Computed values

hexagonal BN, aluminum-boron pair (Al_B–B_N), at the measured lattice, charge +2, atom: N with 4 B at 1.54 to 1.63 Å, 1.6 Å from the defect by DFT-r2SCAN → ground-state Bader charge of N -2.26 e, change in N Bader charge relative to the perfect crystal -0.04 e
Ti substituting for Co at the Σ5 (310)[001] symmetric tilt grain boundary in fluorite CoSi2, one solute atom per 0.89 nm² by RPBE (remark: not checked against measurements; a lower, rearranged form isn't counted; the host has moments that may be an artifact; the fracture surfaces are metastable) → Rice-Wang embrittlement energy per solute atom, signed negative for embrittlers and positive for cohesion enhancers, solute at its lowest-energy site on either fracture surface -0.66 eV
gaseous Bi(NH2)3, name: triamidobismuth by binary-encounter-Bethe (BEB) theory on G0W0 levels//ωB97X-D3(BJ) (remark: this method missed its lab check) → σ_max (total electron-impact ionization) 13.7 Å²
H_i defect in amorphous Ga-Zn oxide, cation ratio Ga:Zn = 5:1, 174-atom sample no. 7, Fermi level at the conduction band minimum, against ½H2 by HSE06 (relaxed in HSE06) (remark: a learned potential made the glass; not checked against measurements) → E_f at the most stable site (q = +1) -0.08 eV
WC in P-6m2, Re migration by the vacancy mechanism, on W's site, paired with a vacancy of W by DFT-r2SCAN → Bader charge on Re in the most stable configuration 1.08 e, magnetic moment of Re in the lowest-energy state 0 μB, relaxation volume in the lowest-energy state -3.5 Å^3, shortest Re-C distance in the lowest-energy state 2.18 Å
a free-standing (101) film of 6 cation layers cut from tetragonal (P42/nmc) Hf0.5Zr0.5O2, indexed on a 3.6 × 3.6 × 5.2 Å cell, Hf and Zr in alternate planes, with 2 H2O taken up on each face, doped with 1 La for Hf and 1 interstitial H per 45 Å² cell, dopants in the middle layers by PBEsol on r2SCAN+rVV10 geometries (remark: not checked against measurements; sensitive to the arrangement of H; its sign can depend on which middle layer the dopants took) → doping-induced change in the work function difference between faces (initially higher vacuum-level face minus initially lower) 0.65 eV
OH-terminated α-cristobalite SiO2(101) bearing 4.9 single Si–OH groups per square nanometer, surface O atom (bonded to Si, and to Y of the adsorbate; 0.2 Å below the adsorbate-free surface's top heavy atom) beside the adsorbed product of the step O-Y(MeCp)2* + O3 → O-Y(MeCp)(MeCpO3)* (earlier: Y(MeCp)3 binds at O-H and loses MeCp as MeCpH), coverage 0.61 per nm² by PBEsol ΔSCF on r2SCAN+rVV10 geometries (remark: its lab check passed, but had no case like this; the product may have lower forms) → O 1s BE (vs. E_vac of the adsorbate-free surface, one-point calibration to experiment) 535.99 eV, EB(O 1s) − EB(substrate O 1s) -1.95 eV
amorphous gallium-zinc oxide (1:5 Ga:Zn), Zn atom (bonded to 4 O; 2.64 Å from the defect) at interstitial H (charge +1; as a hydroxyl; nearest metals Zn at 2.6 Å, Zn at 2.6 Å, Zn at 2.7 Å, Zn at 3.1 Å and Ga at 3.4 Å) by DFT-r2SCAN (remark: not checked against measurements; a learned potential made the glass; includes a lasting rearrangement of the glass; without the cell's charged background, about 0.2 eV higher per unit of positive charge; with the core hole its sign may differ) → Zn 1s XPS binding energy shift (initial-state approximation) referenced to the mean of all Zn sites in the defect-free film 0.07 eV, defect-induced initial-state shift in the Zn 1s binding energy of the same atom 0.07 eV
zinc-blende GaP in F-43m, zinc-vacancy pair (Zn_Ga–Vac_P), charge +1, spin 1/2, about C3v symmetry, nucleus: Zn with 3 P at 2.30 Å, part of the defect, 4.32 Å from the atom with the most spin by r2SCAN on HSE06 geometries (remark: this charge is never the stable one) → quadrupole coupling constant of ⁶⁷Zn 59.4 MHz, spin-up minus spin-down electron count in the atom's Voronoi cell 0.043 electrons
bare wurtzite ZnO(10-10), reaction SiH(NMe2)3 → SiH(NMe2)2* + NMe2* (dissociative adsorption), 1.34 nm² cell by r2SCAN+rVV10 (remark: crowded by its periodic images; the saddle may be that of another motion) → TS distance between the Si and O atoms that become bonded 1.64 Å, TS distance between the N and Zn atoms that become bonded 1.94 Å, R(Si-N) in the transition-state geometry, bond broken 2.98 Å, lower bound on the size of the imaginary frequency along the reaction coordinate at the TS 54 cm^-1
reaction Mo(C6H6)* → Mo(cyclo[CCHCHCHCHCH])* + H* on Mo(321) by harmonic transition-state theory on RPBE//rev-vdW-DF2 (remark: an adsorbate's ring lies on the surface, and has nearly left its metal; the barrier may be too low, as DFT didn't follow the whole path) → log₁₀ of the forward rate constant kf (s⁻¹) at 200 °C 5.8, log₁₀ of the forward rate constant kf (s⁻¹) at 300 °C 7.2, log₁₀ of the forward rate constant kf (s⁻¹) at 400 °C 8.1, log10 of the reverse reaction rate per site in s⁻¹ at unit coverages and 300 °C 2.9
subsurface interstitial H under the ferromagnetic Ni(111) surface, the most weakly bound atom of an adsorbed layer of 10.5 H atoms/nm² (5 per cell), with the others left on the surface, most stable site up to 2.15 Å deep by rev-vdW-DF2 → H z-coordinate relative to the top atoms of the clean slab (positive towards vacuum) -0.90 Å, H–Ni NN distance 1.75 Å, r(H···H) to the closest other H in the layer 2.39 Å, Bader effective charge of H -0.17 e, change in the slab's magnetic moment -2.4 μB
hexagonal La2O3 in P-3m1, Y on La's site next to Y on La's site, charge +1, spin 1/2, about Cs symmetry, nucleus: Y with 7 O at 2.22 to 2.89 Å, part of the defect, 2.56 Å from the atom with the most spin, mean of 2 alike by DFT-HSE06 → spin-up minus spin-down electron count in the atom's Voronoi cell -0.012 electrons, s-orbital spin population in the atom's PAW sphere -0.002 electrons, l = 1 component of the spin population in the atom's PAW sphere -0.006 electrons, integrated d spin density inside the atomic PAW sphere -0.011 electrons
amorphous In-Ga-Zn oxide (In:Ga:Zn = 2:1:2), O atom (bonded to 1 In and 2 Zn; 3.87 Å from the defect) at an O vacancy (charge +2; the missing O was bonded to 1 In, 1 Ga and 1 Zn; nearest metals Ga at 1.9 Å, Zn at 2.0 Å, In at 2.6 Å, Ga at 3.3 Å and Ga at 3.3 Å) by HSE06 on r2SCAN geometries (remark: such values missed their lab check; a learned potential made the glass; includes a lasting rearrangement of the glass) → NQCC C_Q for ¹⁷O 5.95 MHz
bare Ru(0001), ordered monolayer of the thiol C18H38S (R-SH → RS* + ½ H2, R = octadecyl), 4.54 molecules per nm², 2 per cell by rev-vdW-DF2 (remark: not checked against measurements) → per-molecule reaction energy ΔEr (from the uncoated surface and gaseous reactant, ΔEr < 0 favorable) -3.65 eV, area-normalized reaction energy with respect to the uncoated substrate and the vapor (negative values favorable) -16.6 eV/nm², bare-substrate work function 5.37 eV
monoclinic Ga2O3, vacancy-hydrogen pair (Vac_Ga–H_i), on the Ga site with 4 O neighbours at a mean 1.84 Å, net spin 1 μB at charge -1 and 0 μB at charge -2, in a metastable form at charge -1 by DFT-r2SCAN (remark: such barriers missed their lab check, and real ones can be far lower) → classical barrier for electron capture at charge state -1 (configuration-coordinate diagram) 0.26 eV
PbZr0.5Ti0.5O3(001) thin-film capacitor (polar tetragonal P4mm phase) with Rh-terminated RhAl(001) electrodes at zero bias (short circuit), 17 cation planes thick, ending in (Zr,Ti)O2, ordered alloy, CsCl-type RhAl strained to fit the film, abrupt single-domain model, planes counted from the interface that the polarization points away from by r2SCAN+rVV10 (remark: not checked against measurements; the electrode is strained by up to 5.2%) → N(EF) in cation plane 1 0.039 per eV per cation, N(EF) in cation plane 2 0.0031 per eV per cation, N(EF) in cation plane 3 0.0014 per eV per cation, N(EF) in cation plane 4 8.8e-05 per eV per cation, N(EF) in cation plane 5 3.9e-05 per eV per cation, N(EF) in cation plane 6 3e-06 per eV per cation
Si0.5Ge0.5(100)-2×1 with one H saturating the dangling bond of each dimer atom, etch step (*Si)SiH3 → *SiH + SiH2(g) (SiH2 leaving; once the site has reacted with 2 H2), at the Si that starts bonded to H at 1.48, H at 1.49, H at 1.49 and Si at 2.35 Å, whose 1.48 Å bond breaks, whose 2.35 Å bond breaks, 1.22 nm² cell by r2SCAN+rVV10 (remark: may include the relief of strain in an etched pit; one random arrangement of the alloy) → ZPE correction to the reaction energy, separated products -0.17 eV
MoSi2 in I4/mmm, B migration by the interstitial mechanism, at the highest saddle for diffusion along [001], B next to 6 Si and 2 Mo by DFT-r2SCAN (remark: rough, from a coarse k-mesh) → relaxation volume ΔV_rel 11.6 Å^3
B–H bond cleavage in adsorbed BH on Rh(100), leaving B* and H* by harmonic transition-state theory on rev-vdW-DF2 (remark: this method missed its lab check on barriers; the saddle is mainly another motion than the bond's breaking) → log₁₀ of the forward rate constant kf (s⁻¹) at 200 °C 12.8, log₁₀ of the forward rate constant kf (s⁻¹) at 300 °C 12.8, log₁₀ of the forward rate constant kf (s⁻¹) at 400 °C 12.8, log10 of the reverse reaction rate per site in s⁻¹ at unit coverages and 300 °C 9.8
W in Im-3m, ordered substitutional alloy with Mo occupying 1/16 of the W sites, neutral W15Mo cell of symmetry Pm-3m by DFT-PBEsol → average lattice parameter a referred to the host unit cell 3.152 Å
gas-phase dissociative ionization e⁻ + Y(NEtMe)2(OH) → Y(NEtMe)(OH)⁺ (rearranged) + NEtMe + 2 e⁻ by B2GP-PLYP-D3(BJ)//ωB97X-D3(BJ) (remark: not checked against measurements) → thermochemical threshold at 0 K 8.71 eV
Ge(110) surface with each topmost Ge atom bonded to one H atom, etch step (*Ge)(*GeH)2GeH + NF2(g) → (*Ge)(*GeH)2Ge• + NHF2(g) (NF2• taking H), 1.36 nm² cell by transition-state theory on RPBE//r2SCAN+rVV10 (remark: r2SCAN+rVV10 missed its lab check on barriers; semilocal DFT tends to lower or remove radicals' barriers) → log10 of the reaction rate per free site in s⁻¹ from the gas phase at 1 Torr and 25 °C -2.4, log10 of the reaction rate per free site in s⁻¹ from the gas phase at 1 Torr and 250 °C -0.2, log10 of the reaction rate per free site in s⁻¹ from the gas phase at 1 Torr and 600 °C 1.1
monoclinic HfO2 in P21/c, In on Hf's site next to interstitial H, net spin 1 μB at charge -1 and 0 μB at charge -2, in a metastable form at charge -2 by DFT-r2SCAN (remark: one charge is never the lowest (negative U); the pair isn't bound at some charges; one charge would lose its carrier to a band; from an extrapolated curve; such values missed their lab check) → Franck–Condon relaxation energy in charge state -2 after a vertical transition from charge state -1 0.37 eV, dimensionless Huang–Rhys coupling constant S for the defect relaxing in charge state -2 from its charge -1 geometry 7.7